DFT results

| compound | symmetry | system | functional | remark | result |
|---|---|---|---|---|---|
| reaction CO* → C* + O* on Si-terminated C54-TiSi2(111) precovered with 13.2 Si per nm² | - | 1.36 nm² cell | r²SCAN+rVV10//rev-vdW-DF2 | the same calculation in rev-vdW-DF2 missed its lab check on clean surfaces' barriers; the surface itself rearranges; the search may have missed a lower arrangement of the layer | activation barrier from the adsorbed reactant 0.11 eV; reverse activation barrier from the separately adsorbed products 1.77 eV; energy of the transition state relative to the gas-phase reactant -0.77 eV |
| TiN(111), with a full layer of O in the places of the next N, and H on one O in three | - | surface Ti atom (bonded to 3 O, and to Cl of the adsorbate; 0.6 Å above the adsorbate-free surface's top heavy atom) beside adsorbed atomic Cl, coverage 1.08 per nm² | PBEsol ΔSCF on r²SCAN+rVV10 geometries | its lab check passed, but had no case like this; an idealized termination; its calibration, in a metal, may not carry over; a bond of the surface opens | core-level Ti 2p3/2 binding energy (from the Fermi level, calibrated to one measured line) 455.65 eV |
| Si-Ge bond breaking by H2O in the water-solvated Si(GeH$_{3}$)F$_{2}$-GeH$_{3}$ cluster model of SiGe | - | 3 further explicit waters, in pure water, associative path | ωB97M-V/SMD//B3LYP-D4 | this method missed its lab check; ωB97M-V's barriers for Ge and SiGe are far above those from measured etch rates | Gibbs energy barrier at 25 °C (largest rise from the reactants or any minimum reached first) 62.0 kJ/mol; log10 of the Eyring rate per bond in s⁻¹ (25 °C, in pure water) 1.9 |
| substitutional N at the O site in low-density amorphous InGaZnO$_{4}$ (ρ = 5.24 g/cm³) | - | at an O site originally bonded to Ga at 1.86 Å, Ga at 1.90 Å, Zn at 2.03 Å, Zn at 2.27 Å | DD-PBE0 | a learned potential made the glass; not checked against measurements, and a related check on crystals missed; one site in one model | reaction energy of filling the O vacancy (negative if favourable) (from ½N2, charge 0 when empty and -1 when filled, Fermi level at the conduction band minimum) -1.40 eV; reaction energy of filling the O vacancy (negative if favourable) (from ½N2, charge +2 when empty and -1 when filled, Fermi level at the conduction band minimum) -1.95 eV |
| gaseous WBr3 | - | - | PBE0-D3(BJ) | - | energy of the broken-symmetry doublet relative to the quartet 59.4 kJ/mol |
| adsorbate-free Ru(0001) | - | band of the antisymmetric Mo-O stretch of O bonded to Mo and Ru (one mode per cell) at the reacting site after the step MoO2Cl2 → MoO2Cl* + Cl*, 1.0 nm² cell | DFT-PBEsol | such values missed their lab check in r2SCAN+rVV10; the product may have lower forms | harmonic wavenumber 745 cm-1 |
| amorphous In-Ga-O with In:Ga = 1:1 | - | O atom (bonded to 4 In; to 3 In without the defect; 3.02 Å from the defect) at an O vacancy holding one H (charge -1; as H on metal; the missing O was bonded to 3 In and 1 Ga; nearest metals Ga at 1.7 Å, In at 1.8 Å, In at 2.5 Å, Ga at 3.6 Å and Ga at 3.7 Å) | HSE06 on r²SCAN geometries | such values missed their lab check; a learned potential made the glass; metals trap two of the electrons, and in HSE06 such forms are almost never as stable as charge +1 | quadrupole coupling C_Q of ¹⁷O -3.46 MHz |
| α-cristobalite SiO2(101) with 4.9 single silanols per nm² | - | surface O atom (bonded to H and Si, and to Mg of the adsorbate; level with the adsorbate-free surface's top heavy atom) beside the adsorbed product of the step O-Mg(C5H5)* + H2O → O-Mg(OH)* + CpH (earlier: MgCp2 binds at O-H and loses Cp as CpH), coverage 0.61 per nm² | HSE06 ΔSCF on r²SCAN+rVV10 geometries | its lab check passed, but had no case like this; the product may have lower forms | core-level O 1s binding energy (from the vacuum level of the adsorbate-free surface, calibrated to one measured line) 539.96 eV; core-level O 1s binding-energy shift (relative to the substrate's own line) 2.01 eV |
| layered hexagonal (held flat) GaN with Sc on 33.3% of the cation sites | - | clamped to the wurtzite phase's (0001) plane at +1% biaxial strain, one quasi-random Ga32Sc16N48 cell | DFT-r2SCAN | not checked against measurements | lattice constant a 3.338 Å; lattice constant c 4.792 Å |
| dissociative ionization of gaseous WH$_{3}$ by electron impact to give rearranged WH$_{2}$⁺, neutral H and 2 outgoing electrons | - | - | PBE0-D3(BJ)//ωB97X-D3(BJ) | not checked against measurements | thermochemical threshold energy at 0 K 11.12 eV |
| H$_{2}$/Si(100)-(2×1) with OH and H on opposite ends of each dimer and every OH on the same side of the row | - | coverage 0.85 per nm², intact | r²SCAN+rVV10 | - | deformation energy of the surface 0.01 eV; deformation energy of the adsorbate 0.00 eV; interaction energy of the deformed adsorbate and surface -0.08 eV; nonlocal dispersion term of the adsorption energy -0.04 eV; zero-point energy change on adsorption 0.07 eV; highest harmonic wavenumber of the adsorbate 4358 cm-1 |
| dissociative attachment process e + PbOF → O⁻ + PbF in the gas phase | - | - | B2GP-PLYP-D3(BJ)//ωB97X-D3(BJ) | not checked against measurements | thermochemical threshold energy at 0 K 1.26 eV |
| HfO$_{2}$ | Pca2$_{1}$, #29 | Si$_{\mathrm{Hf}}$ defect, charge +1, spin 1/2, about C1 symmetry | PBEsol on HSE06 geometries | the electron may be partly the host's own | net spin on all the Hf atoms -0.01 electrons; net spin on all the O atoms 1.02 electrons; net spin on all the Si atoms -0.01 electrons |
| chlorine-containing Σ = 3 (112)[1$\bar{1}$0] symmetrical tilt boundary in face-centred cubic Rh | - | substituting for Rh, 1.41 solute atoms per nm² | LAK + Landauer transport | the same calculation in r2SCAN missed its lab check on pure metals' clean boundaries; may not be converged | specific resistance added to the clean boundary's 0.063 fΩ m²; specific resistance 0.411 fΩ m²; mean electron reflection probability 48.9 %; Landauer conductance per area 1.192 ×10¹⁵ S/m² |
| SiHCl$_{2}$(ads) → SiHCl(ads) + Cl(ads) on the Cu(111) surface | - | - | harmonic transition-state theory on r²SCAN+rVV10//rev-vdW-DF2 | the same calculation in rev-vdW-DF2 missed its lab check on barriers | log10 of the forward rate constant in s⁻¹ (200 °C) 10.2; log10 of the forward rate constant in s⁻¹ (300 °C) 10.7; log10 of the forward rate constant in s⁻¹ (400 °C) 11.1; log10 of the backward rate constant in s⁻¹ (300 °C, per site at unit coverages) 9.6 |
| SiF$_{2}$(CH$_{3}$)$_{2}$(ads) → SiF(CH$_{3}$)$_{2}$(ads) + F(ads) on the W(110) surface | - | - | rev-vdW-DF2 | DFT didn't follow the whole path | Si-F distance in the transition state (breaking bond) 1.70 Å; magnitude of the transition state's imaginary frequency (rigid slab) 142 cm-1; net Bader charge on the adsorbate in the transition state -0.22 e; zero-point correction to the forward barrier -0.02 eV |
| In$_{2}$O$_{3}$ in the amorphous phase | - | In atom (bonded to 5 O at 2.09 to 2.17 Å) (the higher in coupling of 2 such), defect-free, quenched sample 3 | LAK on r²SCAN geometries | such values missed their lab check, which had only other elements; a learned potential made the glass | quadrupole coupling C_Q of ¹¹⁵In 127 MHz |
| Ge | - | B$_{\mathrm{Ge}}$–F$_{\mathrm{i}}$, at the measured lattice, charge 0, atom: F with 1 B at 1.50 Å and 1 Ge at 1.97 Å, part of the defect | r²SCAN ΔSCF | such values missed their lab check, which had only other elements; one k-point can split like atoms by about 0.3 eV | core-level F 1s binding-energy shift (relative to interstitial F at charge -1) 4.22 eV; initial-state part of the F 1s shift (relative to interstitial F at charge -1) 3.57 eV; final-state (screening) part of the F 1s shift (relative to interstitial F at charge -1) 0.65 eV |
| Al$_{3}$Os$_{2}$ | I4/mmm, #139 | Os$_{\mathrm{Al}}$ defect, the 2a Al site | r²SCAN + dilute-defect thermodynamics | not checked against measurements | effective formation energy at low temperature (stoichiometric crystal) 1.32 eV |
| CH$_{3}$CCC(CH$_{3}$)O* on Mo(110) | - | - | RPBE//rev-vdW-DF2 | the same calculation in rev-vdW-DF2 missed its lab check | adsorption energy (negative if bound) -3.30 eV; formation energy (against CH4(g), H2O(g) and H2(g)) 4.58 eV |
| β-Si3N4(0001) with 6.0 NH2 and 6.0 NH per nm², after adsorbing 0.7 HCl per nm² | - | reaction HCl(g) → HCl(surface, split or whole), 1.50 nm² cell | r²SCAN+rVV10 | not checked against measurements | mean reaction energy (from zero up to this coverage) -1.07 eV |
| acetylacetonate detachment step Al(C5H7O2)Cl* → AlCl* + C5H7O2* on NiAl(110) (Al/Ni-terminated) | - | acac: acetylacetonate | r²SCAN+rVV10//rev-vdW-DF2 | this method puts whole depositions too far uphill | reaction energy (each species adsorbed separately) 1.10 eV |
| the reactant complex of the gas-phase protolysis CuCl + (CH3)3CNH2 → Cu((CH3)3CNH) + HCl | - | singlet | PBE0-D3(BJ)//ωB97X-D3(BJ) | not checked against measurements | enthalpy at 298 K relative to the separated reactants -183.0 kJ/mol |
| gas-phase reaction ZnH(SiH3) → Zn + SiH4 | - | - | PBE0-D3(BJ) | - | magnitude of the transition state's imaginary frequency 931 cm-1; Zn-H distance in the transition state (breaking bond) 1.728 Å; Zn-Si distance in the transition state (breaking bond) 2.407 Å; Si-H distance in the transition state (forming bond) 2.111 Å |